First-principles data

## triclinic C10H13NO5 in #2
r2SCAN+rVV10 results
C 2p electron count per atom (filled states): 2.6
occupied C 2p band center relative to the valence band maximum: -4.52 eV
H 1s electron count per atom (filled states): 0.6
occupied H 1s band center relative to the valence band maximum: -5.77 eV
O 2p electron count per atom (filled states): 4.7
occupied O 2p band center relative to the valence band maximum: -3.31 eV

## monoclinic Ga2SO9TeH2 in #11
r2SCAN+rVV10 results
Ga 4s electron count per atom (filled states): 0.5
occupied Ga 4s band center relative to the valence band maximum: -6.52 eV
Ga 4p electron count per atom (filled states): 0.8
occupied Ga 4p band center relative to the valence band maximum: -4.54 eV
H 1s electron count per atom (filled states): 0.3
occupied H 1s band center relative to the valence band maximum: -5.87 eV

## CuTaNbTe4 in Pm
r2SCAN meta-GGA results
Cu 3d electron count per atom (filled states): 9.8
EF-referenced center of mass of the occupied Cu 3d partial DOS: -2.73 eV
Ta 5d electron count per atom (filled states): 4.1
EF-referenced center of mass of the occupied Ta 5d partial DOS: -2.37 eV
Nb 4d electron count per atom (filled states): 4.4
EF-referenced center of mass of the occupied Nb 4d partial DOS: -2.18 eV

## rhombohedral HgMgS2 in #160
r2SCAN meta-GGA results
Hg 5d electron count per atom (filled states): 10
occupied Hg 5d band center relative to the valence band maximum: -6.19 eV
S 3p electron count per atom (filled states): 5.2
occupied S 3p band center relative to the valence band maximum: -2.28 eV

## orthorhombic MgY in #65
r2SCAN meta-GGA results
Y 4d electron count per atom (filled states): 2.4
EF-referenced center of mass of the occupied Y 4d partial DOS: -0.99 eV

## C7H8OS2 in Pca21
r2SCAN+rVV10 results
C 2p electron count per atom (filled states): 2.9
occupied C 2p band center relative to the valence band maximum: -4.99 eV
H 1s electron count per atom (filled states): 0.7
occupied H 1s band center relative to the valence band maximum: -5.52 eV
O 2p electron count per atom (filled states): 4.8
occupied O 2p band center relative to the valence band maximum: -3.40 eV

## tetragonal Sc20O19 in #87
r2SCAN meta-GGA results
Sc 3d electron count per atom (filled states): 1.7
EF-referenced center of mass of the occupied Sc 3d partial DOS: -3.71 eV
O 2p electron count per atom (filled states): 5.0
EF-referenced center of mass of the occupied O 2p partial DOS: -7.35 eV

## cubic FeP3 in #204
r2SCAN meta-GGA results
Fe 3d electron count per atom (filled states): 6.9
EF-referenced center of mass of the occupied Fe 3d partial DOS: -1.92 eV
P 3p electron count per atom (filled states): 3.4
EF-referenced center of mass of the occupied P 3p partial DOS: -3.95 eV